First-principles data

Q: What does MACE-MPA-0 (machine-learned potential) give for PtNiSi in P3m1?
A: The lowest zone-centre optic mode frequency (negative when imaginary) is 88.79 cm^-1.

Task: estimate the DFT (PBEsol) result for Ge4N8SiZr in #160.
Answer: lowest zone-centre optic mode frequency (negative when imaginary) 142.6 cm^-1, average high-frequency dielectric constant 7.557 and direction-averaged n(0) 2.749

Q: What does SevenNet-l3i5 (machine-learned potential) give for a two-dimensional (2D) nanosheet of BrGe2N (constrained to the Ge2NI lattice)?
A: The lowest zone-centre optic mode frequency (negative when imaginary) is -123.5 cm^-1.

Q: What does MACE-MPA-0 (machine-learned potential) give for GeSi9VW4 in #107?
A: The lowest zone-centre optic mode frequency (negative when imaginary) is 62.75 cm^-1.